We ran DFT-HSE06 on a Ga atom (bonded to 3 O at 1.81 to 1.84 Å and 1 N at 1.91 Å; bonded to the added N; 4.9 Å into the amorphous InGaZn4O7 from the interface) at N on O's site with added H (charge 0; 6.8 Å into the amorphous InGaZn4O7 from the interface) in a stack of amorphous HfO2 on amorphous InGaZn4O7 (remark: one small model of the interface) and found that its intrinsic-atomic-orbital (IAO) charge of Ga (ground state) is 0.92 e.
When the aqueous equilibrium [Ni(NH2OH)(H2O)5]²⁺ ⇌ [Ni(NH2OH)(OH)(H2O)4]⁺ + H⁺ (ligand, in any protonation state: hydroxylamine) is calculated with ωB97M-V/C-PCM//B3LYP-D4 with no outer waters and a literature proton hydration energy (remark: the same calculation in ωB97M-V/SMD missed its lab check), the pKa at 25 °C is 3.4.
We ran ωB97M-V//r²SCAN+rVV10 on the reaction Ni(OCH3)2* → Ni(OCH3)2(g) at the added Ni atom (originally bonded to 4 Cl) on (10$\bar{1}$4) surface of NiCl$_{2}$ with one extra NiCl$_{2}$ unit (A = 1.44 nm² per surface cell) (remark: not checked against measurements) and found that its desorption energy of the etch product is 2.50 eV.
When migration of the Al interstitial in RuSi (Pm$\bar{3}$m, No. 221) is calculated with DFT-r2SCAN (remark: not checked against measurements), the migration barrier (in all three dimensions) is 2.09 eV, the solution energy at the highest saddle (against bulk Al) is 7.86 eV, the energy of the true interstitial above the lowest form, where it takes a host atom's site is 2.07 eV and the migration barrier as a true interstitial, never resting on a host atom's site is 0.83 eV.